near-interface V_O, monoclinic ZrO₂(001) on amorphous SiO₂, site in the amorphous SiO₂ film, 6.2 Å off interface 2, CN = 2 (Si) by HISS (remark: one site in one model; includes a wider rearrangement of the stack; not converged with the cell's size; the same calculation in HSE06 missed its lab check) → transition level above valence band of monoclinic ZrO2 (+2/0) 3.40 eV